formula	space group	method	result
RaRu2Xe5F22	Fmmm	r2SCAN	magnetic moment per atom 0.20 μB/atom
LiCr5Te8	F-43m	r2SCAN+rVV10	formation enthalpy -0.49 eV per atom
Y2SiSe	I41/amd	r2SCAN	real permittivity ε′ at 633 nm 4.5; Im(ε) at 633 nm 8.9
Zr2TaPd	P4/mmm	r2SCAN	Zr-site Vzz 1.01 ×10²¹ V/m²; (Vxx − Vyy)/Vzz at the Zr site 0.00; Zr NQCC (absolute value) 4.28 MHz; max. NQR freq. (Zr) 1.28 MHz; Ta-site Vzz 29.4 ×10²¹ V/m²; (Vxx − Vyy)/Vzz at the Ta site 0.00
Zr5Ga3O	P63/mcm	r2SCAN	elastic stiffness constant C11 250 GPa; elastic stiffness constant C12 99.9 GPa; elastic stiffness constant C13 75.6 GPa; elastic stiffness constant C33 225 GPa; elastic stiffness constant C44 88.3 GPa
Cu2NpCl6	P21/c	r2SCAN+U+rVV10	nearest-neighbour bond length d(Cu–Cl) 2.26 Å; nearest-neighbour bond length d(Np–Cl) 2.60 Å
TbB2C2	P4/mbm	r2SCAN	colour parameter L* 58; a* coordinate in CIELAB color space 18; color parameter b* 9; C*ab 20
Rb3AmV2O8	P-3m1	r2SCAN	nearest-neighbour bond length d(V–O) 1.65 Å; nearest-neighbour bond length d(Am–O) 2.33 Å; nearest-neighbour bond length d(Rb–O) 2.72 Å